Calculations on (100) cleavage with H occupying interstitial sites on the fracture plane in cubic Cu (Fm-3m) (Γ_H = 3.92 nm⁻² (1 per 4 primitive 2D cells), cell charge q = 0, cleavage between atomic planes spaced by 1.79 Å, pre-cleavage state with H in the host) with r2SCAN yield a partial charge on hydrogen from Bader analysis of -0.27 e, a shortest hydrogen-copper distance of 1.818 Å and a sheet-normal dilatation of 0.10 Å. With r2SCAN, we obtain for interstitial H in Ta4N5 (I4/m) (another low site, H next to 1 N, 1.22 Å from the nearest ideal N site) a partial charge on hydrogen from Bader analysis of 0.46 e and a V_Bader(H) of 2.3 Å3. Calculations on one H atom captured in an O vacancy in a-InGaSnO_x (In:Ga:Sn = 4:1:1) (H attached to both Ga (1.74 Å) and In (1.94 Å), 2.76 Å from the closest O, charge state q = 0) with r2SCAN (remark: a learned potential made the glass) yield a net atomic charge of H from Bader analysis of -0.48 e.